Calculated properties

We ran drift-diffusion with capture rates from HSE06-corrected PBE levels and PBE couplings on O in a 7 µm thick Si layer doped to 5.5 × 10¹⁴ cm⁻³ and found that its dark current density (log10) is -18.5 A/cm². When the Ca defect in 4e16 cm⁻³ doped Ga21In15N36 of thickness 200 nm is calculated with drift-diffusion with HSE06 levels and capture coefficients, the dark current density (log10) is -25.6 A/cm².